Computed values

At the GGA-PBE level, the (110) surface of Pd2GeSi (P4/mmm) (8.6 Å film) shows a mean nearest-neighbor separation of 2.550 angstrom, a z_max − z_min of the slab's atomic positions of 6.641 angstrom and a minimum distance between any two atoms of 2.474 angstrom.

According to GGA-PBEsol, an orthorhombic PdSi(010) slab (5.2 Å thick layer) has a mean nearest-neighbor separation of 2.386 angstrom, a z_max − z_min of the slab's atomic positions of 3.162 angstrom and a minimum distance between any two atoms of 2.380 angstrom.

According to GGA-PBEsol, a hexagonal close-packed Pd(0001) slab (6.8 Å thick layer) has a mean nearest-neighbor separation of 2.719 angstrom, a z_max − z_min of the slab's atomic positions of 4.522 angstrom and a minimum distance between any two atoms of 2.719 angstrom.

At the r²SCAN level, a CdSnAs2(11-20) slab (R-3m, no. 166) (8.0 Å thick layer) shows a mean nearest-neighbor separation of 2.701 angstrom, a z_max − z_min of the slab's atomic positions of 6.103 angstrom and a minimum distance between any two atoms of 2.686 angstrom.

According to r²SCAN, the (010) surface of Cd3S2Se (Imm2) (12.6 Å film) has a mean nearest-neighbor separation of 2.524 angstrom, a z_max − z_min of the slab's atomic positions of 10.89 angstrom and a minimum distance between any two atoms of 2.474 angstrom.

At the GGA-PBE level, a theta-TaN(11-20) slab (8.9 Å thick layer) shows a mean nearest-neighbor separation of 2.160 angstrom, a z_max − z_min of the slab's atomic positions of 7.197 angstrom and a minimum distance between any two atoms of 2.062 angstrom.

According to GGA-PBE, an InAlO3(11-20) slab (R3m, no. 160) (8.2 Å thick layer) has a mean nearest-neighbor separation of 1.905 angstrom, a z_max − z_min of the slab's atomic positions of 8.051 angstrom and a minimum distance between any two atoms of 1.725 angstrom.

At the GGA-PBEsol level, a wurtzite GaAs(11-20) slab (P63mc, no. 186) (6.0 Å thick layer) shows a mean nearest-neighbor separation of 2.447 angstrom, a z_max − z_min of the slab's atomic positions of 4.457 angstrom and a minimum distance between any two atoms of 2.426 angstrom.

According to GGA-PBEsol, a Heusler FeCo2Ge(110) slab (Fm-3m, no. 225) (8.0 Å thick layer) has a mean nearest-neighbor separation of 2.389 angstrom, a z_max − z_min of the slab's atomic positions of 6.290 angstrom and a minimum distance between any two atoms of 2.337 angstrom.

At the GGA-PBEsol level, an orthorhombic TiNiSi(100) slab (9.1 Å thick layer) shows a mean nearest-neighbor separation of 2.356 angstrom, a z_max − z_min of the slab's atomic positions of 8.790 angstrom and a minimum distance between any two atoms of 2.216 angstrom.

At the GGA-PBEsol level, a CoCuGeSi(010) slab (Pmc21, no. 26) (17.2 Å thick layer) shows a mean nearest-neighbor separation of 2.307 angstrom, a z_max − z_min of the slab's atomic positions of 15.86 angstrom and a minimum distance between any two atoms of 2.235 angstrom.

According to GGA-PBEsol, an ordered Zr0.5Ti0.5O2(100) slab (C2, no. 5) (4.9 Å thick layer) has a mean nearest-neighbor separation of 1.871 angstrom, a z_max − z_min of the slab's atomic positions of 4.082 angstrom and a minimum distance between any two atoms of 1.795 angstrom.

According to GGA-PBEsol, a GeSb2Te4(10-11) slab (R-3m, no. 166) (3.7 Å thick layer) has a mean nearest-neighbor separation of 2.878 angstrom, a z_max − z_min of the slab's atomic positions of 3.965 angstrom and a minimum distance between any two atoms of 2.831 angstrom.

According to GGA-PBE, a Cu5Al(100) slab (C2/m, no. 12) (6.3 Å thick layer) has a mean nearest-neighbor separation of 2.564 angstrom, a z_max − z_min of the slab's atomic positions of 4.182 angstrom and a minimum distance between any two atoms of 2.563 angstrom.

At the PBE+D3(BJ) level, a two-dimensional (2D) nanosheet of WReSe4 (Cm, no. 8) (2-layer) shows a mean nearest-neighbor separation of 2.515 angstrom, a thickness t measured between outermost atomic centres of 10.03 angstrom and a mean spacing of neighbouring layers of 6.444 angstrom.

At the GGA-PBE level, a M-type LuTaO4(010) slab (C2/c, no. 15) (5.4 Å thick layer) shows a mean nearest-neighbor separation of 1.919 angstrom, a z_max − z_min of the slab's atomic positions of 4.662 angstrom and a minimum distance between any two atoms of 1.875 angstrom.

According to LDA, a RbLaF4(11-20) slab (R-3m, no. 166) (4.2 Å thick layer) has a mean nearest-neighbor separation of 2.327 angstrom, a z_max − z_min of the slab's atomic positions of 2.424 angstrom and a minimum distance between any two atoms of 2.239 angstrom.

At the r²SCAN level, the (010) surface of HfTiS4 (Pc) (12.4 Å film) shows a mean nearest-neighbor separation of 2.389 angstrom, a z_max − z_min of the slab's atomic positions of 12.15 angstrom and a minimum distance between any two atoms of 2.297 angstrom.

At the PBE+D3(BJ) level, a two-dimensional (2D) nanosheet of BiTeI (P3m1, no. 156) (1-layer-thick film) shows a mean nearest-neighbor separation of 3.116 angstrom, a thickness t measured between outermost atomic centres of 3.823 angstrom and a unit cell dimension a of 4.333 angstrom.

According to GGA-PBE, a CePtSi2(001) slab (Cmcm, no. 63) (8.5 Å thick layer) has a mean nearest-neighbor separation of 2.569 angstrom, a z_max − z_min of the slab's atomic positions of 6.601 angstrom and a minimum distance between any two atoms of 2.349 angstrom.

According to GGA-PBE, a RuNi(11-20) slab (R-3m, no. 166) (5.2 Å thick layer) has a mean nearest-neighbor separation of 2.476 angstrom, a z_max − z_min of the slab's atomic positions of 3.613 angstrom and a minimum distance between any two atoms of 2.476 angstrom.

At the GGA-PBEsol level, the (100) surface of RuIr6 (C2/m) (8.5 Å film) shows a mean nearest-neighbor separation of 2.608 angstrom, a z_max − z_min of the slab's atomic positions of 7.508 angstrom and a minimum distance between any two atoms of 2.552 angstrom.

According to GGA-PBEsol, an AuAlAsBr(010) slab (Cc, no. 9) (13.7 Å thick layer) has a mean nearest-neighbor separation of 2.430 angstrom, a z_max − z_min of the slab's atomic positions of 13.19 angstrom and a minimum distance between any two atoms of 2.351 angstrom.

According to GGA-PBE, the (11-20) surface of Ni4InSb (P-6m2) (4.3 Å film) has a mean nearest-neighbor separation of 2.530 angstrom, a z_max − z_min of the slab's atomic positions of 3.021 angstrom and a minimum distance between any two atoms of 2.505 angstrom.

According to PBE+D3(BJ), a two-dimensional (2D) nanosheet of WS2 (P63/mmc, no. 194) (3-layer) has a mean nearest-neighbor separation of 2.409 angstrom, a thickness t measured between outermost atomic centres of 15.32 angstrom and a mean spacing of neighbouring layers of 6.085 angstrom.

At the GGA-PBEsol level, a rhombohedral NiS(11-20) slab (18.8 Å thick layer) shows a mean nearest-neighbor separation of 2.199 angstrom, a z_max − z_min of the slab's atomic positions of 17.46 angstrom and a minimum distance between any two atoms of 2.164 angstrom.

According to r2SCAN+D3(BJ), a sheet of Sn2S3Se (C2/m) (2 layers) has a mean nearest-neighbor separation of 2.584 angstrom, a thickness t measured between outermost atomic centres of 9.367 angstrom and a mean spacing of neighbouring layers of 6.066 angstrom.

According to GGA-PBEsol, an ordered Sn0.2Ge0.8Se0.2Te0.8(11-20) slab (R3m, no. 160) (8.4 Å thick layer) has a mean nearest-neighbor separation of 2.741 angstrom, a z_max − z_min of the slab's atomic positions of 6.538 angstrom and a minimum distance between any two atoms of 2.592 angstrom.

At the GGA-PBEsol level, an ordered Sn0.5Ge0.5O2(001) slab (P-421m, no. 113) (12.2 Å thick layer) shows a mean nearest-neighbor separation of 1.933 angstrom, a z_max − z_min of the slab's atomic positions of 10.83 angstrom and a minimum distance between any two atoms of 1.871 angstrom.

According to r²SCAN, the (001) surface of AlTaO4 (P2/c) (4.9 Å film) has a mean nearest-neighbor separation of 1.830 angstrom, a z_max − z_min of the slab's atomic positions of 4.032 angstrom and a minimum distance between any two atoms of 1.811 angstrom.

At the PBE+D3(BJ) level, a two-dimensional (2D) nanosheet of HfSe2 (P63/mmc, no. 194) (4-layer) shows a mean nearest-neighbor separation of 2.690 angstrom.

According to GGA-PBEsol, an Ag2CuSb(100) slab (Pmn21, no. 31) (9.2 Å thick layer) has a mean nearest-neighbor separation of 2.703 angstrom, a z_max − z_min of the slab's atomic positions of 7.037 angstrom and a minimum distance between any two atoms of 2.629 angstrom.